DFT results

compound & case & method & remark & result \\
\hline
anatase TiO$_2$:Sc (4 Sc replacing Ti, 2 O vacancies, 8-formula-unit cell) & most stable ordering identified (C2/m), optimized at zero stress & r2SCAN+rVV10 & not checked against measurements; the anatase cell is partly reconstructed & average bond length d$_{av}$ of Sc 2.112 Å; effective coordination number (ECN) of scandium 5.9; average bond length d$_{av}$ of Ti 1.841 Å; effective coordination number (ECN) of titanium 4.2 \\
α-PbO2-type TiO2 with 4 Sc for Ti and 4 Sb for Ti in 8 formula units & lowest arrangement found, stress-free, space group P2/c & r2SCAN+rVV10 & not checked against measurements; the α-PbO2-type cell's phonons weren't tested & average bond length d$_{av}$ of Sc 2.104 Å; effective coordination number (ECN) of scandium 6; average bond length d$_{av}$ of Sb 1.990 Å; effective coordination number (ECN) of antimony 5.9 \\
180° DW on (10-10) in wurtzite-type Al$_{0.333}$Sc$_{0.333}$Ga$_{0.333}$N & IDB* (zigzag) domain wall, one random supercell of 216 sites, no configurational averaging & r2SCAN+rVV10 & - & avg. Sc bond length, mid-domain 2.075 Å; avg. Al bond length, mid-domain 1.910 Å; avg. Ga bond length, mid-domain 1.961 Å; average length of the bonds formed by Sc at the domain boundary 2.073 Å; average length of the bonds formed by Al at the domain boundary 1.906 Å; average length of the bonds formed by Ga at the domain boundary 1.954 Å \\
perovskite SrTiO$_3$ with 1 Sc and 1 Ta both substituting for Ti per 8 formula units & most stable of the configurations tested, unstressed, P1 space group & r2SCAN+rVV10 & not checked against measurements; functionals give different space groups & average bond length d$_{av}$ of Sc 2.062 Å; shortest Sc bond length 2.050 Å; effective coordination number (ECN) of scandium 6; largest Sc displacement magnitude u$_{max}$ from ideal positions 0.02 Å; largest O displacement magnitude u$_{max}$ from ideal positions 0.37 Å \\
rutile-structured TiO$_2$ with Ti-site co-substitution of 4 Sc and 4 Ta per 8-f.u. supercell & most stable ordering identified (P-421m), optimized at zero stress & r2SCAN+rVV10 & not checked against measurements & average bond length d$_{av}$ of Sc 2.101 Å; shortest Sc bond length 2.069 Å; effective coordination number (ECN) of scandium 6; largest Sc displacement magnitude u$_{max}$ from ideal positions 0.00 Å; average bond length d$_{av}$ of Ta 1.984 Å; shortest Ta bond length 1.931 Å \\
rutile-phase TiO$_2$ doped substitutionally with 2 Sc in place of Ti and interstitially with 2 H per 8 formula units & most stable of the configurations tested, unstressed, P1 space group & r2SCAN+rVV10 & not checked against measurements & average bond length d$_{av}$ of Sc 2.084 Å; shortest Sc bond length 2.040 Å; effective coordination number (ECN) of scandium 5.9; largest Sc displacement magnitude u$_{max}$ from ideal positions 0.05 Å; average bond length d$_{av}$ of Ti 1.938 Å; shortest Ti bond length 1.819 Å \\